According to DFT (LDA), MgCdO₂ (magnesium cadmium oxide) [R3m] (remark: doubtful: it includes the strain energy of another functional's geometry) has an E_form of -2.00 eV/atom.